Computed values

When Ga₄Al₃Sb₄As₃ (R3m) is calculated with MACE-MPA-0 (machine-learned potential), the formation energy is -0.25 eV atom⁻¹.